| compound | system | functional | number of excess majority-spin electrons at a distance of 0.8 Å | number of excess majority-spin electrons at a distance of 0.9 Å | number of excess majority-spin electrons at a distance of 1 Å | number of excess majority-spin electrons at a distance of 1.1 Å | number of excess majority-spin electrons at a distance of 1.2 Å | number of excess majority-spin electrons at a distance of 1.3 Å |
|---|---|---|---|---|---|---|---|---|
| isolated neutral Be–Br atom pair | lowest electronic state found, unrestricted calculation | scalar-relativistic r2SCAN | 1 | 1 | 1 | 1 | 1 | 1 |